1. gas-phase ion-pair formation e⁻ + Zr(NH2)(NMe2)2 → Zr(NH2)(NMe2)⁺ + NMe2⁻ + e⁻: r²SCAN-D4//ωB97X-D3(BJ) (remark: not checked against measurements) thermochemical threshold energy at 0 K 9.03 eV
2. cubic diamond (C), F interstitial defect (F_i), ground-state configuration along the migration path: DD-r²SCAN (remark: depends on the cell's size; a rival form or path lies close; the same calculation in r2SCAN missed its lab check) relaxation volume (charge -1, Fermi level at the valence band top) 13.0 Å³, relaxation volume (charge -1, Fermi level at the conduction band bottom) 12.1 Å³
3. freestanding rutile-type TiO2 (P42/mnm) nanosheet with (101) faces and a thickness of 6 cation layers, 2 by 1 cell, each surface having taken up 5 H2O for every 50 Å²: r²SCAN+rVV10 (remark: not checked against measurements; these methods wrongly put other TiO2 phases below rutile) energy relative to the bulk rutile (P42/mnm) phase and free H2O at 0 K -142.0 meV per cation
4. cubic Dy2O3, substitutional Cl on the O site (Cl_O): DFT (r2SCAN) unpaired electrons (charge +1) 0.0, unpaired electrons (charge 0) 1
5. Gd-doped monoclinic Hf0.5Zr0.5O2 (P21/c) with Gd on 6.25% of cation sites and charge-compensating vacancies on 1.56% of O sites, epitaxially strained to the (111) plane of the polar phase at +2% biaxial strain, in its own lowest-energy orientation, single Hf15Zr15Gd2O63 SQS: DFT (LDA) (remark: not checked against measurements) shortest edge of the pseudocubic cell 4.938 Å, middle edge of the pseudocubic cell 5.084 Å, longest edge of the pseudocubic cell 5.289 Å
6. gas-phase dissociation SiMe(CF3)⁻ → Si(CF3) + CH3⁻: ωB97M-V//ωB97X-D3(BJ) (remark: not checked against measurements) dissociation energy at 0 K 4.56 eV
7. a-In–Ga–Zn–O with cation ratio In:Ga:Zn = 4:1:1, In atom (bonded to 4 O; 3.28 Å from the defect) at an O vacancy holding one H (charge -1; as H on metal; the missing O was bonded to 2 In, 1 Ga and 1 Zn; nearest metals Zn at 1.8 Å, In at 1.8 Å, Zn at 2.5 Å, In at 2.7 Å and In at 3.5 Å): LAK on r²SCAN geometries (remark: such values missed their lab check, which had only other elements; a learned potential made the glass; it may ionize in a larger cell; metals trap two of the electrons, and in HSE06 such forms are almost never as stable as charge +1) quadrupole coupling C_Q of ¹¹⁵In -156 MHz
8. (110)-oriented silicon terminated with one hydrogen per topmost surface atom, reaction Si-H* + PCl3 → Si-PCl2* + HCl, slab cell with a surface area of 1.25 nm²: HSE06-D3(BJ)//r²SCAN+rVV10 (remark: not checked against measurements) reaction energy (from the separated reactants to the adsorbed products) -0.51 eV, reaction energy (from the separated reactants to the separated products) -0.24 eV, desorption energy of the gaseous product 0.27 eV
9. oxygen vacancy near the a-HfO2/a-Al2O3 interface, 0.9 Å into the amorphous HfO2 from interface 1, total charge 0, reaction: among the atoms of the O vacancy + H2, a step that breaks Hf-H, Hf-H and Al-H and forms Hf-H, Hf-H and Al-H: r²SCAN+rVV10 (remark: one path at one site in one model; a more direct path may be much lower; not checked against measurements) forward barrier 1.79 eV, reverse barrier 1.79 eV
10. O_i in a-In-Ga-Zn-O (In:Ga:Zn = 1:1:4), at a site where it rests at charge 0 as a peroxide ion, with O bonded to Zn at 2.09 Å, Zn at 2.48 Å, In at 2.58 Å, and O bonded to Zn at 2.07 Å, In at 2.20 Å, In at 2.23 Å: HSE06 (relaxed in HSE06) (remark: a learned potential made the glass; not checked against measurements, and a related check on crystals missed; the RPA puts such levels lower in energy; one site in one model) transition level below conduction band (0/-2) 1.00 eV
11. gas-phase ligand-exchange reaction RhCl(PF3)2 + AlH(CH3)2 → RhH(PF3)2 + Al(CH3)2Cl: ωB97M-V//ωB97X-D3(BJ) (remark: not checked against measurements) reaction enthalpy at 298 K -81.5 kJ/mol, Gibbs energy of reaction at 100 °C and 1 bar -83.8 kJ/mol, Gibbs energy of reaction at 200 °C and 1 bar -84.8 kJ/mol, Gibbs energy of reaction at 300 °C and 1 bar -86.0 kJ/mol, Gibbs energy of reaction at 400 °C and 1 bar -87.2 kJ/mol
12. clean GaN(10-10), reaction Mg(C5H5)2(g) → MgC5H5* + C5H5* (dissociative adsorption; MgC5H5 goes to the N atom and C5H5 to the Ga atom) at two top atoms that surface each other across a trough (bare Ga and bare N), 1.32 nm² cell: transition-state theory on RPBE//r²SCAN+rVV10 (remark: r2SCAN+rVV10 missed its lab check on barriers; a higher saddle may lie on the way; a lower path may exist; crowded by its periodic images; the saddle covers only a later part of the step) log10 of the rate constant of crossing the barrier in s⁻¹ (from the start of the path, 700 °C) 10.8, log10 of the rate constant of crossing the barrier in s⁻¹ (from the start of the path, 900 °C) 11.2, log10 of the rate constant of crossing the barrier in s⁻¹ (from the start of the path, 1100 °C) 11.5